Simulation summary

[GGA-PBEsol] Ga6AlAs7 (gallium aluminum arsenide) (space group R3), v_As[0] defect (site 3 of 3), 42-atom cell, from the pure elements: energy of formation = 3.26 eV
[N12] Mg4CdZnSe6 (space group P2/m), neutral Cu interstitial, 48-atom cell, from the pure elements (remark: doubtful: it includes the strain energy of another functional's geometry): energy of formation = 0.41 eV
[GGA-PBEsol] intermetallic Rh7Ni (space group Fm-3m), v_Rh[0] defect (next to 2 Ni and 10 Rh), 32-atom cell, Ni-rich: energy of formation = 1.96 eV
[HSE] In2AlAs3 (indium aluminum arsenide) (space group P2_1), As_i[0] defect, 48-atom cell, from the pure elements (remark: doubtful: it includes the strain energy of another functional's geometry): energy of formation = 3.35 eV
[HSE] intermetallic NbV5Mo2 (space group I4/mmm), Va_V[0] defect (next to 8 V), 32-atom cell, from the pure elements (remark: doubtful: it includes the strain energy of another functional's geometry): energy of formation = 3.03 eV
[r²SCAN] intermetallic TiV2Ir (space group F-43m), Va_Ir[0] defect, 32-atom cell, from the pure elements (remark: doubtful: the cells may be in different spin or electronic states, so their differences needn't come from the stated change): energy of formation = 3.90 eV
[SevenNet-l3i5 (machine-learned potential)] Y2RhCoC (space group P4/mmm), neutral Rh-on-Co antisite, 30-atom cell, from the pure elements: energy of formation = 0.02 eV
[DFT-LDA] Hg2Sb2O7 pyrochlore, v_O[0] defect (2-fold site), 44-atom cell, from the pure elements (remark: doubtful: it includes the strain energy of another functional's geometry): energy of formation = 3.54 eV
[SG4] Pb2CdSe2Te (space group Immm), Se_Cd[0] defect, 30-atom cell, from the pure elements (remark: doubtful: it includes the strain energy of another functional's geometry): energy of formation = 1.54 eV
[vdW-DF2] intermetallic Pt2Cu3Al2 (space group R3m), v_Cu[0] defect (next to 6 Al and 6 Cu), 28-atom cell, from the pure elements (remark: doubtful: it includes the strain energy of another functional's geometry): energy of formation = 0.27 eV
[PET-OMat-S (machine-learned potential)] SrBeAsH (space group P3m1), v_As[0] defect, 36-atom cell, from the pure elements: energy of formation = 3.86 eV
[DFT-LDA] Zn4SSe3 (space group P3m1), Zn_S[0] defect, 32-atom cell, from the pure elements (remark: doubtful: it includes the strain energy of another functional's geometry): energy of formation = 4.40 eV
[GGA-PBEsol] Ti3Ta2Nb2Ru7 (space group Pm), neutral Ta vacancy (site 1 of 2), 28-atom cell, from the pure elements: energy of formation = 2.34 eV
[N12] VMo3Ga2C2 (vanadium molybdenum gallium carbide) (space group P3m1), Va_C[0] defect (next to 6 Mo), 32-atom cell, from the pure elements (remark: doubtful: it includes the strain energy of another functional's geometry): energy of formation = 0.45 eV
[mBEEF] Pb4Sn3S7 (lead tin sulfide) (space group Imm2), S_Pb[0] defect (site 3 of 4), 28-atom cell, from the pure elements (remark: doubtful: it includes the strain energy of another functional's geometry): energy of formation = 2.81 eV
[PET-OMat-S (machine-learned potential)] Cd2Hg2Se3Te (space group P3m1), neutral Hg-on-Cd antisite (next to 1 Se and 3 Te), 32-atom cell, from the pure elements: energy of formation = 0.69 eV
[SG4] Sc3RuAg2 (space group P4/mmm), neutral Ru vacancy, 24-atom cell, from the pure elements (remark: doubtful: it includes the strain energy of another functional's geometry): energy of formation = 1.98 eV
[HSE] intermetallic ScZr9In2 (space group P4/mmm), Zr_In[0] defect, 24-atom cell, from the pure elements (remark: doubtful: it includes the strain energy of another functional's geometry): energy of formation = 1.70 eV
[GGA-PBEsol] Sb3Te2 (space group R-3m), v_Te[0] defect, 65-atom cell, Te-rich: energy of formation = 0.74 eV
[r²SCAN] BaBe2N2 (space group I4/mcm), neutral Be interstitial, 30-atom cell, from the pure elements: energy of formation = 2.94 eV
[r2SCAN+D4] Hg2Zn5Se2Te5 (space group P1), Te_Se[0] defect (next to 4 Zn), 28-atom cell, from the pure elements: energy of formation = 0.44 eV
[HSE] SnGe5 (space group P21), neutral Ge vacancy (site 4 of 5), 24-atom cell, Sn-rich (remark: doubtful: it includes the strain energy of another functional's geometry): energy of formation = 2.27 eV
[SevenNet-l3i5 (machine-learned potential)] SnGe2Si9 (space group Cm), Sn_i[0] defect, 36-atom cell, from the pure elements: energy of formation = 3.39 eV
[optB88-vdW] TaNbCN (space group P63mc), neutral Nb-on-Ta antisite, 32-atom cell, from the pure elements (remark: doubtful: it includes the strain energy of another functional's geometry): energy of formation = 0.00 eV